Simulation summary

At the r2SCAN ΔSCF on r2SCAN+rVV10 geometries level, a surface Ir atom (bonded to 9 Ir, and to Cl of the adsorbate; 1.2 Å below the adsorbate-free surface's top heavy atom; one of 2 alike) beside intact adsorbed SiHCl3 on p(2×2)-O/Ir(111) (0.25 ML, fcc hollow) (surface coverage 0.98 nm⁻²) (remark: its lab check passed, but had no case like this; partly dissociated, with a bond stretched by over 18%; at best metastable, as a reacted form is lower) shows an Ir 4f7/2 binding energy (referenced to the Fermi level, calibrated to one measured line) of 60.48 eV, an Ir 4f7/2 binding energy shift relative to the substrate peak of -0.33 eV, an initial-state contribution to the substrate-referenced iridium 4f7/2 binding-energy shift of -0.40 eV and a final-state contribution to the Ir 4f7/2 core-level shift relative to the substrate peak of 0.07 eV.